Calculated properties

crystal, system, theory, remark, result
the gas-phase ligand exchange WCl5 + AlI3 → WCl4I + AlClI2, -, PBE0-D3(BJ)//ωB97X-D3(BJ), not checked against measurements; strong spin-orbit coupling is left out, reaction enthalpy at 298 K -12.7 kJ/mol
gas-phase reaction FeCp2 + NH3 → FeCp(NH2) + CpH, -, ωB97M-V//PBE0-D3(BJ), "not checked against measurements; unsure, as CCSD(T) disagrees", reaction enthalpy at 298 K 157.6 kJ/mol; Gibbs energy of reaction at 298 K and 1 bar 124 kJ/mol; Gibbs energy of reaction at 500 K and 1 bar 101 kJ/mol; Gibbs energy of reaction at 700 K and 1 bar 79 kJ/mol
gas-phase reaction Al(CH3CH(CH3)O)(N(CH3)2)2 → Al(CH3CH(CH2)O)(N(CH3)2) + HN(CH3)2, -, optB88-vdW//PBE0-D3(BJ), not checked against measurements, reaction enthalpy at 298 K 170.2 kJ/mol
gas-phase reaction SiH4 + H2S → SiH3(SH) + H2, -, PBE0-D3(BJ), not checked against measurements, reaction enthalpy at 298 K -38.3 kJ/mol; reaction entropy at 298 K and 1 bar -7 J/(mol K)
gas-phase reaction cyclo[C(C(CH2)(CH3))CHCHC(CH3)CHCH] → cyclo[C(C(CH2)(CH3))CHCHC(CH2)CHCH] + H, -, optB88-vdW//PBE0-D3(BJ), not checked against measurements, reaction enthalpy at 298 K 356.1 kJ/mol
gas-phase reaction SiF3(OMe) → SiHF3 + HCHO, -, ωB97M-V//PBE0-D3(BJ), not checked against measurements, reaction enthalpy at 298 K 199.4 kJ/mol; Gibbs energy of reaction at 298 K and 1 bar 156 kJ/mol; Gibbs energy of reaction at 500 K and 1 bar 125 kJ/mol; Gibbs energy of reaction at 700 K and 1 bar 94 kJ/mol
the gas-phase reaction NiHBr → Ni + HBr, -, CCSD(T)//PBE0-D3(BJ), not checked against measurements; a ground state's spin is unsure, reaction enthalpy at 298 K 183.9 kJ/mol
gas-phase reaction Ir(C2H4)2Cp → Ir(C2H4)2 + Cp, -, r²SCAN+rVV10//PBE0-D3(BJ), not checked against measurements, reaction enthalpy at 298 K 340.7 kJ/mol
gas-phase reaction Pd(acac)2 + H2O → Pd(OH)(acac) + Hacac, acac: acetylacetonato, CCSD(T)//PBE0-D3(BJ), not checked against measurements, reaction enthalpy at 298 K 188.9 kJ/mol
gas-phase ligand exchange Ni(CH2CHCH2)Cp + Al(CH3)2Cl → NiCpCl + Al(CH2CHCH2)(CH3)2, -, r²SCAN-D4//ωB97X-D3(BJ), not checked against measurements, reaction enthalpy at 298 K 117.7 kJ/mol
gas-phase reaction SiH2Br2 → SiH2Br + Br, -, optB88-vdW//PBE0-D3(BJ), not checked against measurements, reaction enthalpy at 298 K 367.0 kJ/mol
gas-phase reaction MoCl5 + SiH(OSiH3)3 → MoHCl4 + SiCl(OSiH3)3, second reactant: a molecular model of a hydride; surface modeled: silica, PW6B95-D3(BJ)//ωB97X-D3(BJ), not checked against measurements, reaction enthalpy at 298 K -40.8 kJ/mol
the gas-phase reaction Co(EtCp)2 → Co(EtCp) + EtCp, -, r²SCAN-D4//PBE0-D3(BJ), not checked against measurements; a ground state's spin is unsure, reaction enthalpy at 298 K 389.2 kJ/mol
gas-phase reaction PdCp(allyl) + HF → PdCpF + propene, -, PBE0-D3(BJ), not checked against measurements; a ground state's spin is unsure, reaction enthalpy at 298 K 130.9 kJ/mol; reaction entropy at 298 K and 1 bar 75 J/(mol K)
gas-phase reaction Hf(NMe2)3(O2CH) → HfH(NMe2)3 + CO2, -, r²SCAN-D4//PBE0-D3(BJ), not checked against measurements, reaction enthalpy at 298 K 174.9 kJ/mol
gas-phase reaction Al(CH3)3 + Si(NH2)4 → Al(NHSi(NH2)3)(CH3)2 + CH4, second reactant: a molecular model of an amino group; surface modeled: silicon nitride, r²SCAN-D4//ωB97X-D3(BJ), "not checked against measurements; the new group bends back onto the metal, which a surface may not allow", reaction enthalpy at 298 K -163.2 kJ/mol